Nb₅N₆ (P6₃/mcm, hexagonal) by PBEsol -> electrical resistivity at 300 K 106 micro-ohm cm
Zr2P (P-62m) by r2SCAN -> bulk elastic modulus 146 GPa
ordered In₀.₇₅Ga₀.₂₅Sb (I4̄2m, tetragonal) by r²SCAN+rVV10 -> enthalpy of formation -0.2 eV/atom
Al3BN4 (Cm) by Meep, on r²SCAN with the gap of HSE06 -> ER of the wire-grid polarizer (WGP) at 193 nm 6.5 dB, TM transmittance of the wire-grid polarizer at 193 nm 55 %
Hf₂Pt₃ (I4/mmm, tetragonal) by r²SCAN+rVV10 -> calculated density 17.97 g/cm3, energy above the lowest-energy combination of other phases 12 meV atom⁻¹, atomization energy per atom 7.52 eV/atom, total density of states (TDOS) at E_F 0.40 per eV per atom
NiHfF6 (Fm-3m) by HSE06 -> volume 16 Å³/atom
SrGeTeO₆ (P312, trigonal) by Boltzmann equation in r²SCAN -> proportion of κ_L due to wave-like phonon tunnelling at room temperature (Boltzmann equation, r2SCAN) 2.01 %, lattice thermal conductivity anisotropy ratio κ_max/κ_min at room temperature (BTE, r2SCAN) 2.15, minimum over directions of the lattice thermal conductivity κ_l at room temperature from r2SCAN Boltzmann transport 5.71 W m⁻¹ K⁻¹, r2SCAN BTE mode-averaged phonon linewidth normalized by frequency at room temperature 1.08 %, average lattice thermal conductivity at room temperature (r2SCAN) 10.11 W m⁻¹ K⁻¹
RbPd₂Tl₉ (P6/mmm, hexagonal) by r2SCAN -> enthalpy of formation -0.1 eV/atom
Zr5Si4 (P41212) by r2SCAN -> bulk elastic modulus 140 GPa
Ca3InN3 (P63/m) by r2SCAN -> calculated density 3.82 g/cm3, energy above the lowest-energy combination of other phases 76 meV atom⁻¹, atomization energy per atom 4.02 eV/atom
BaHg₂Sn₂ (P4/nmm, tetragonal) by r2SCAN -> net magnetization 0.0 μ_B/atom
Sm₂Ru (Pnma, orthorhombic) by r2SCAN -> bulk elastic modulus 68 GPa